{"formula": "Pb2AlNbO6", "sg": "Fm-3m", "xc": "vdW-DF2", "remark": "doubtful", "electron effective mass m* [m_e]": 0.70}
{"formula": "Pb3SeO6", "sg": "R-3", "case": "on the lattice of Ba3SeO6", "xc": "SCAN+rVV10", "electron effective mass m* [m_e]": 0.45}
{"formula": "CI2Se4", "sg": "Pna21", "case": "at 6 GPa", "xc": "HISS", "remark": "doubtful", "electron effective mass m* [m_e]": 0.35}
{"formula": "ordered MgSe0.125Te0.875", "sg": "Fmm2", "case": "(100) biaxial strain, ε = -0.75%", "xc": "TASK", "remark": "doubtful", "electron effective mass m* [m_e]": 0.35}
{"formula": "PbZrO3", "sg": "P4mm", "xc": "rSCAN", "electron effective mass m* [m_e]": 0.33}
{"formula": "ordered GaSe0.5S0.5", "case": "2D sheet", "xc": "GLLB-SC", "remark": "doubtful", "electron effective mass m* [m_e]": 0.50}
{"formula": "SnZn3S2Se2", "sg": "Cmm2", "xc": "HLE17", "electron effective mass m* [m_e]": 0.33}
{"formula": "ordered Zr0.5Ti0.5O2", "sg": "P-42_1m", "xc": "HSE06", "remark": "doubtful", "electron effective mass m* [m_e]": 1.19}
{"formula": "Ba2PbTe3", "sg": "P-3m1", "case": "(0001) biaxial strain, ε = -2%", "xc": "HSE06", "remark": "doubtful", "electron effective mass m* [m_e]": 0.27}
{"formula": "C2N4O4S3", "sg": "C2/c", "case": "(001)-plane biaxial strain: -3%, cell clamped out of plane", "xc": "r2SCAN+rVV10", "electron effective mass m* [m_e]": 2.45}
{"formula": "C7H8O2Te", "sg": "P-1", "xc": "rVV10", "electron effective mass m* [m_e]": 2.18}
{"formula": "Ga4Al3Sb4As3", "sg": "Imm2", "xc": "PBEsol", "electron effective mass m* [m_e]": 0.04}
{"formula": "rhombohedral S", "case": "(0001)-plane biaxial strain: +2.25%, cell clamped out of plane", "xc": "HSE06+D3", "electron effective mass m* [m_e]": 1.34}
{"formula": "Zn2SiSe4", "sg": "I-42d", "xc": "PBEsol", "electron effective mass m* [m_e]": 0.37}
{"formula": "C2H12N12O4", "sg": "C2/c", "case": "at a pressure of 3 GPa", "xc": "LDA", "electron effective mass m* [m_e]": 8.16}
{"formula": "Br3F", "sg": "Cmc21", "xc": "HSE06+D3", "electron effective mass m* [m_e]": 0.95}